moly disilicide (MoSi₂) in I4/mmm, tetragonal, Ti replacing Mo (TiMo) | DFT (PBEsol) (remark: not checked against measurements) | formation energy relative to that of Ti's most stable site (extreme Mo-rich limit, where a native defect costs no energy): 2.96 eV | formation energy relative to that of Ti's most stable site (extreme Si-rich limit, where a native defect costs no energy): 0.00 eV | formation energy relative to that of Ti's most stable site (chemical potentials midway between their two extremes): 0.00 eV
loss of one F atom from adsorbed SiFN(CH₃)₂ to the surface, forming SiN(CH₃)₂* and F*, on Si-terminated CoSi₂(111) | harmonic transition-state theory on rev-vdW-DF2 (remark: this method missed its lab check on barriers) | log10 of the forward rate constant in s⁻¹ (200 °C): 5.0 | log10 of the forward rate constant in s⁻¹ (300 °C): 6.6 | log10 of the forward rate constant in s⁻¹ (400 °C): 7.7 | log10 of the backward rate constant in s⁻¹ (300 °C, per site at unit coverages): 8.7
perovskite-structured SrTiO₃, (111) film at +1% biaxial strain, space group P1, pseudocubic axes a ≤ b ≤ c, single domain at 0 K and fixed strain | DFT (PBEsol) (remark: the same calculation in r2SCAN+rVV10 missed its lab check; a very soft mode makes the permittivity uncertain normal to the film; functionals disagree over twofold along one direction; functionals disagree on how polar it is; the cell is polar, so this may be a frozen ferroelectric's response; omits the quantum motion that keeps real SrTiO3 non-polar) | lowest principal static permittivity: 118 | middle principal static permittivity: 175 | highest principal static permittivity: 448
nickel monosilicide (NiSi) in Pnma, orthorhombic, solute Cu atoms, rich limits from the elemental reference phases or the onset of spontaneous vacancy formation, neglecting secondary compound phases | DFT (r2SCAN) (remark: not checked against measurements) | equilibrium activation energy of diffusion as an interstitial, from its most stable site (Ni-rich): 3.19 eV | equilibrium activation energy of diffusion as an interstitial, from its most stable site (Si-rich): 2.84 eV
C₂H₂ on Si₀.₅Ge₀.₅(100)-(2×1):H, one H on every dimer atom, 0.82 intact molecules per nm² | r2SCAN+rVV10 (remark: not checked against measurements; one random arrangement of the alloy; at best metastable, as a reacted form is lower in r2SCAN+rVV10) | adsorption energy (negative if bound): -0.14 eV
F atom loss from gaseous WF₂ to form WF | r2SCAN-D4//ωB97X-D3(BJ) (remark: not checked against measurements; a ground state's spin is unsure) | bond dissociation energy at 0 K: 6.02 eV
Ir(111), with a quarter layer of O in fcc hollows (2×2), I atom (bonded to H, and to Ir of the surface; donating an H bond to O) of intact adsorbed HI, coverage 0.98 per nm² | r2SCAN ΔSCF on r2SCAN+rVV10 geometries (remark: its lab check passed, but had no case like this; at best metastable, as a reacted form is lower) | core-level I 3d5/2 binding energy (from the Fermi level, calibrated to one measured line): 620.65 eV
diamond cubic Si in Fd-3m, B on Si's site next to a vacancy of Si, charge -1, spin 1, about C3v symmetry, nucleus: Si with 4 Si at 2.36 to 2.37 Å, 3.99 Å from the atom with the most spin, mean of 6 alike | r2SCAN on HSE06 geometries | net spin on the atom (in its Voronoi cell): 0.032 electrons